With PBEsol, we obtain for Bi2UO6 (P-3m1) ((0001) in-plane biaxial strain of +3%) a hole eff. mass (directional harmonic avg.) of 1.697 m_0, a strain energy of 17.78 meV/atom and an avg. in-plane stress (+ = tension) of 6.695 GPa.

With MGGAC, we obtain for Mg3Hg2S4Se (I-4m2) a hole eff. mass (directional harmonic avg.) of 0.574 m_0.

Calculations on Pb2SnTeO4Br2 (Amm2) ((100) in-plane biaxial strain of -1.2%) with PBEsol yield a hole eff. mass (directional harmonic avg.) of 0.900 m_0, a strain energy of 1.840 meV/atom and an avg. in-plane stress (+ = tension) of -1.290 GPa.

Calculations on PbMg2Cl6 (P-31m) with TASK (remark: doubtful) yield a hole eff. mass (directional harmonic avg.) of 1.129 m_0.

Calculations on ZnS (P3m1) (-2.4% biaxial strain in the (11-20) plane, other dimensions held) with r²SCAN yield a hole eff. mass (directional harmonic avg.) of 0.443 m_0, a strain energy of 14.20 meV/atom and an avg. in-plane stress (+ = tension) of -4.902 GPa. In the lab, unstrained ZnS (wurtzite, P63mc) shows a hole mass of 0.6 m_e.

Calculations on AsOF (P2_1) with PBEsol+D3(BJ) yield a hole eff. mass (directional harmonic avg.) of 1.836 m_0.

With rVV10, we obtain for C2H12F6N6Ti (C2/m) (remark: doubtful) a hole eff. mass (directional harmonic avg.) of 2.285 m_0.

Calculations on InHg2RbTe4 (I222) with r²SCAN yield a hole eff. mass (directional harmonic avg.) of 1.115 m_0, a G_Hill of 7.72 GPa, a Young's modulus E in the Hill approximation of 19.47 GPa, a Hill-averaged Poisson ratio of 0.261 and a polycrystalline P-wave velocity of 2.027 km/s.